Calculated properties

[r2SCAN] TlRuO3 (P-31c, trigonal): net moment = 0.00 μB per atom
[r2SCAN] FeRu (R-3m): net moment = 0.00 μB per atom
[r²SCAN+rVV10] ZrSiSe4 (C2/m, monoclinic): net moment = 0.00 μB per atom
[r2SCAN] ThZrNbSb (Cmcm): net moment = 0.00 μB per atom
[r2SCAN] Fe2P3O10Cl (Pmn21): net moment = 0.00 μB per atom
[r²SCAN+U+rVV10] valentinite (Sb2O3): net moment = 0.00 μB per atom
[r²SCAN+rVV10] NpPd2Sb (Cmcm, orthorhombic): net moment = 0.00 μB per atom
[PBEsol] ScMg3W6Si8 (P1, triclinic): net moment = 0.00 μB per atom
[r2SCAN] Mo3Ge2 (P6_3/mmc, hexagonal): net moment = 0.00 μB per atom
[r2SCAN] Ca2Co3RuGa3Ge (Pmm2, orthorhombic): net moment = 0.00 μB per atom
[r²SCAN+rVV10] Al2GeO5 (Pnnm, orthorhombic): net moment = 0.00 μB per atom
[r2SCAN] V3CrRu4 (Im-3m, cubic): net moment = 0.57 μB per atom
[r2SCAN] Ca2La3Ge5 (C2/m, monoclinic): net moment = 0.00 μB per atom
[HSE06] orthorhombic ZnGeN2: net moment = 0.00 μB per atom
[r²SCAN+rVV10] YZn3GaBi4 (P-3, trigonal): net moment = 0.00 μB per atom
[r²SCAN+rVV10] Au2SbSe3 (P1, triclinic): net moment = 0.00 μB per atom